Simulation summary

cubic Sn(PF6)2 (Fd-3m)
functional: HSE06+D3
calculated bandgap energy: 6.47 eV

monoclinic Ge4Si5O18 (C2)
functional: DD-r²SCANH with spin-orbit coupling
calculated bandgap energy: 8.36 eV

triclinic Cd2In6Sn2AsP9 (P1)
functional: HSE06
calculated bandgap energy: 1.19 eV

trigonal LiMg3SnB4H (P3m1)
functional: r²SCAN
calculated bandgap energy: 0.00 eV

Nb2MoO8 (P21/c)
functional: HSE06
calculated bandgap energy: 1.44 eV

cubic GePo (P2_13)
functional: HSE06
calculated bandgap energy: 0.67 eV

monoclinic AlAsO4 (P2/c)
functional: r²SCAN
calculated bandgap energy: 3.46 eV

hexagonal Rh3SnGe2 (P-62m)
functional: r²SCAN
calculated bandgap energy: 0.00 eV